Computed values

At the ωB97X-D3(BJ) level, gaseous V(NtBu)Br3⁻ (doublet, anion of: tribromo(tert-butylimido)vanadium) shows a net Hirshfeld charge on the V atom of 0.24 e, a Hirshfeld charge on the NtBu ligand of -0.25 e, a Hirshfeld net atomic charge on each bromine of -0.32 e, a net Hirshfeld spin population at the V site of 1.07, a Hirshfeld ρ_spin(NtBu) of -0.18 and a Hirshfeld spin on each Br of 0.04.